| crystal | space group | case | method | result |
|---|---|---|---|---|
| Pt3B | P6_322 | phosphorus on the boron site, substitution level 1/6 | WC | density of states within about 0.4 eV of the Fermi level 0.466 states/eV per atom |
| Ir5TaHf2 | Pbam | - | DFT (PBEsol) | energy of formation -0.77 eV per atom |